Calculated properties

We ran r²SCAN on WNbCN [Pmma] (constrained to the TaNbCN lattice) and found that its electrical resistivity at 300 K is 19.8 micro-ohm cm.

When Ir2RhPt [I-4m2] is calculated with GGA-PBEsol, the electrical resistivity at 300 K is 7.7 micro-ohm cm.